First-principles data

Q: What does PBEsol give for chalcopyrite ZnSnP2 [I-42d] (-1.5% uniaxial strain along [110]) (remark: without LO-TO splitting)?
A: The highest Γ-point phonon frequency is 354 1/cm.

Task: estimate the PBEsol result for SrInFeF₆ [P3m1, no. 156].
Answer: largest single-site spin moment (m_max) 3.969 μ_B

Task: estimate the rMGGAC result for ordered Mg₀.₅Hg₀.₅BeTe₂ [P3m1, no. 156].
Answer: orientationally averaged effective hole mass (harmonic average) 0.385 m_0

Task: estimate the HSE06 result for ordered PbSe₀.₂₅S₀.₅Te₀.₂₅ [Pmmm, no. 47] (remark: without LO-TO splitting).
Answer: highest Γ-point phonon frequency 200 1/cm